Computed values

When electron carriers in tetragonal BeCu2SiTe4 (space group I-42m) is calculated with r2SCAN with spin–orbit coupling (remark: The undoped crystal's own electrons and holes change the coefficient by 10 μV/K or more up to 10¹⁸ per cm³ at 300 K, up to 10¹⁹ at 600 K and up to 10²⁰ at 900 K, and the second set's often at heavier doping and lower temperature too. Those values hang on the gap, and on giving electrons and holes the same relaxation time. r2SCAN usually makes a gap too narrow. HSE06 gives these bands a gap of 0.64 eV), the absolute Seebeck coefficient S(T = 300 K) at doping level N = 1e+18 cm⁻³ is -350 μV K⁻¹, the absolute Seebeck coefficient S(T = 300 K) at doping level N = 1e+19 cm⁻³ is -203 μV K⁻¹, the absolute Seebeck coefficient S(T = 300 K) at doping level N = 1e+20 cm⁻³ is -69 μV K⁻¹ and the absolute Seebeck coefficient S(T = 300 K) at doping level N = 1e+21 cm⁻³ is -49 μV K⁻¹.
We ran HSE06 with spin–orbit coupling on positive charge carriers (holes) in monoclinic Hf3Sr2O8 (space group C2/m) and found that its absolute Seebeck coefficient S(T = 300 K) at doping level N = 1e+18 cm⁻³ is 696 μV K⁻¹, its absolute Seebeck coefficient S(T = 300 K) at doping level N = 1e+19 cm⁻³ is 498 μV K⁻¹, its absolute Seebeck coefficient S(T = 300 K) at doping level N = 1e+20 cm⁻³ is 301 μV K⁻¹ and its absolute Seebeck coefficient S(T = 300 K) at doping level N = 1e+21 cm⁻³ is 119 μV K⁻¹.
When electron carriers in cubic barium bismuth oxide (space group Fm-3m) is calculated with HSE06 with spin–orbit coupling, the absolute Seebeck coefficient S(T = 300 K) at doping level N = 1e+18 cm⁻³ is -367 μV K⁻¹, the absolute Seebeck coefficient S(T = 300 K) at doping level N = 1e+19 cm⁻³ is -218 μV K⁻¹ and the absolute Seebeck coefficient S(T = 300 K) at doping level N = 1e+20 cm⁻³ is -71 μV K⁻¹.
When electron carriers in tetragonal VZnAgO4 (space group I-4) is calculated with HSE06 with spin–orbit coupling, the absolute Seebeck coefficient S(T = 300 K) at doping level N = 1e+18 cm⁻³ is -551 μV K⁻¹, the absolute Seebeck coefficient S(T = 300 K) at doping level N = 1e+19 cm⁻³ is -354 μV K⁻¹, the absolute Seebeck coefficient S(T = 300 K) at doping level N = 1e+20 cm⁻³ is -171 μV K⁻¹ and the absolute Seebeck coefficient S(T = 300 K) at doping level N = 1e+21 cm⁻³ is -61 μV K⁻¹.
We ran HSE06 with spin–orbit coupling on electron carriers in monoclinic calcium metatantalate (space group C2/m) and found that its absolute Seebeck coefficient S(T = 300 K) at doping level N = 1e+18 cm⁻³ is -569 μV K⁻¹, its absolute Seebeck coefficient S(T = 300 K) at doping level N = 1e+19 cm⁻³ is -372 μV K⁻¹, its absolute Seebeck coefficient S(T = 300 K) at doping level N = 1e+20 cm⁻³ is -187 μV K⁻¹ and its absolute Seebeck coefficient S(T = 300 K) at doping level N = 1e+21 cm⁻³ is -87 μV K⁻¹.
When positive charge carriers (holes) in trigonal Mg2YbSb2 (space group P-3m1) is calculated with r2SCAN with spin–orbit coupling (remark: The undoped crystal's own electrons and holes change the coefficient by 10 μV/K or more up to 10²¹ per cm³ at 300 K, up to 10²¹ at 600 K and up to 10²¹ at 900 K, and the second set's often at heavier doping and lower temperature too. Those values, of which some even have their sign reversed, hang on the overlap, and on giving electrons and holes the same relaxation time. r2SCAN can close a real gap. HSE06 gives these bands a gap of 0.65 eV; The holes are so heavy that they may hop rather than move in bands, which the calculation assumes), the absolute Seebeck coefficient S(T = 300 K) at doping level N = 1e+18 cm⁻³ is -62 μV K⁻¹, the absolute Seebeck coefficient S(T = 300 K) at doping level N = 1e+19 cm⁻³ is -62 μV K⁻¹, the absolute Seebeck coefficient S(T = 300 K) at doping level N = 1e+20 cm⁻³ is -64 μV K⁻¹ and the absolute Seebeck coefficient S(T = 300 K) at doping level N = 1e+21 cm⁻³ is -74 μV K⁻¹.
When positive charge carriers (holes) in orthorhombic Ir2TaScSb2 (space group Pmn2_1) is calculated with HSE06 with spin–orbit coupling, the absolute Seebeck coefficient S(T = 300 K) at doping level N = 1e+18 cm⁻³ is 480 μV K⁻¹, the absolute Seebeck coefficient S(T = 300 K) at doping level N = 1e+19 cm⁻³ is 286 μV K⁻¹, the absolute Seebeck coefficient S(T = 300 K) at doping level N = 1e+20 cm⁻³ is 114 μV K⁻¹ and the absolute Seebeck coefficient S(T = 300 K) at doping level N = 1e+21 cm⁻³ is 27 μV K⁻¹.
When positive charge carriers (holes) in monoclinic Ti4Ag2O9 (space group C2/m) is calculated with r2SCAN with spin–orbit coupling, the absolute Seebeck coefficient S(T = 300 K) at doping level N = 1e+18 cm⁻³ is 704 μV K⁻¹, the absolute Seebeck coefficient S(T = 300 K) at doping level N = 1e+19 cm⁻³ is 506 μV K⁻¹, the absolute Seebeck coefficient S(T = 300 K) at doping level N = 1e+20 cm⁻³ is 307 μV K⁻¹ and the absolute Seebeck coefficient S(T = 300 K) at doping level N = 1e+21 cm⁻³ is 105 μV K⁻¹.
We ran r2SCAN with spin–orbit coupling on electron carriers in delta1-lithium zinc orthophosphate and found that its absolute Seebeck coefficient S(T = 300 K) at doping level N = 1e+18 cm⁻³ is -413 μV K⁻¹, its absolute Seebeck coefficient S(T = 300 K) at doping level N = 1e+19 cm⁻³ is -221 μV K⁻¹ and its absolute Seebeck coefficient S(T = 300 K) at doping level N = 1e+20 cm⁻³ is -72 μV K⁻¹.
We ran r2SCAN with spin–orbit coupling on electrons in Sb2O2(SO4) (space group P21212) and found that its absolute Seebeck coefficient S(T = 300 K) at doping level N = 1e+18 cm⁻³ is -590 μV K⁻¹, its absolute Seebeck coefficient S(T = 300 K) at doping level N = 1e+19 cm⁻³ is -394 μV K⁻¹, its absolute Seebeck coefficient S(T = 300 K) at doping level N = 1e+20 cm⁻³ is -210 μV K⁻¹ and its absolute Seebeck coefficient S(T = 300 K) at doping level N = 1e+21 cm⁻³ is -89 μV K⁻¹.
When positive charge carriers (holes) in monoclinic HgCu2GeTe3S (space group Cm) is calculated with r2SCAN with spin–orbit coupling (remark: The undoped crystal's own electrons and holes change the coefficient by 10 μV/K or more up to 10²⁰ per cm³ at 300 K, up to 10²⁰ at 600 K and up to 10²⁰ at 900 K, and the second set's often at heavier doping and lower temperature too. Those values, of which some even have their sign reversed, hang on the overlap, and on giving electrons and holes the same relaxation time. r2SCAN can close a real gap. HSE06 gives these bands a gap of 0.27 eV), the absolute Seebeck coefficient S(T = 300 K) at doping level N = 1e+18 cm⁻³ is 8 μV K⁻¹, the absolute Seebeck coefficient S(T = 300 K) at doping level N = 1e+19 cm⁻³ is 17 μV K⁻¹, the absolute Seebeck coefficient S(T = 300 K) at doping level N = 1e+20 cm⁻³ is 56 μV K⁻¹ and the absolute Seebeck coefficient S(T = 300 K) at doping level N = 1e+21 cm⁻³ is 44 μV K⁻¹.
We ran HSE06 with spin–orbit coupling on electron carriers in orthorhombic CaLiN (space group Pnma) and found that its absolute Seebeck coefficient S(T = 300 K) at doping level N = 1e+18 cm⁻³ is -342 μV K⁻¹, its absolute Seebeck coefficient S(T = 300 K) at doping level N = 1e+19 cm⁻³ is -159 μV K⁻¹ and its absolute Seebeck coefficient S(T = 300 K) at doping level N = 1e+20 cm⁻³ is -44 μV K⁻¹.
We ran r2SCAN with spin–orbit coupling on positive charge carriers (holes) in lisiguangite (PtCuBiS3) (remark: The undoped crystal's own electrons and holes change the coefficient by 10 μV/K or more up to 10¹⁹ per cm³ at 600 K and up to 10²⁰ at 900 K, and the second set's often at heavier doping and lower temperature too. Those values, of which some even have their sign reversed, hang on the gap, and on giving electrons and holes the same relaxation time. r2SCAN usually makes a gap too narrow. HSE06 gives these bands a gap of 0.96 eV) and found that its absolute Seebeck coefficient S(T = 300 K) at doping level N = 1e+18 cm⁻³ is 583 μV K⁻¹, its absolute Seebeck coefficient S(T = 300 K) at doping level N = 1e+19 cm⁻³ is 388 μV K⁻¹, its absolute Seebeck coefficient S(T = 300 K) at doping level N = 1e+20 cm⁻³ is 211 μV K⁻¹ and its absolute Seebeck coefficient S(T = 300 K) at doping level N = 1e+21 cm⁻³ is 81 μV K⁻¹.
We ran r2SCAN with spin–orbit coupling on holes in Ge2OF5 (space group C2/m) and found that its absolute Seebeck coefficient S(T = 300 K) at doping level N = 1e+18 cm⁻³ is 731 μV K⁻¹, its absolute Seebeck coefficient S(T = 300 K) at doping level N = 1e+19 cm⁻³ is 532 μV K⁻¹, its absolute Seebeck coefficient S(T = 300 K) at doping level N = 1e+20 cm⁻³ is 335 μV K⁻¹ and its absolute Seebeck coefficient S(T = 300 K) at doping level N = 1e+21 cm⁻³ is 139 μV K⁻¹.
We ran r2SCAN with spin–orbit coupling on electron carriers in α-tin(II) oxide (remark: The undoped crystal's own electrons and holes change the coefficient by 10 μV/K or more up to 10¹⁹ per cm³ at 300 K, up to 10¹⁹ at 600 K and up to 10²⁰ at 900 K, and the second set's often at heavier doping and lower temperature too. Those values hang on the gap, and on giving electrons and holes the same relaxation time. r2SCAN usually makes a gap too narrow. HSE06 gives these bands a gap of 0.27 eV) and found that its absolute Seebeck coefficient S(T = 300 K) at doping level N = 1e+18 cm⁻³ is -114 μV K⁻¹, its absolute Seebeck coefficient S(T = 300 K) at doping level N = 1e+19 cm⁻³ is -138 μV K⁻¹ and its absolute Seebeck coefficient S(T = 300 K) at doping level N = 1e+20 cm⁻³ is -64 μV K⁻¹.
When holes in SrZnF4 (space group I41/a) is calculated with HSE06 with spin–orbit coupling (remark: The holes are so heavy that they may hop rather than move in bands, which the calculation assumes), the absolute Seebeck coefficient S(T = 300 K) at doping level N = 1e+18 cm⁻³ is 689 μV K⁻¹, the absolute Seebeck coefficient S(T = 300 K) at doping level N = 1e+19 cm⁻³ is 491 μV K⁻¹, the absolute Seebeck coefficient S(T = 300 K) at doping level N = 1e+20 cm⁻³ is 298 μV K⁻¹ and the absolute Seebeck coefficient S(T = 300 K) at doping level N = 1e+21 cm⁻³ is 135 μV K⁻¹.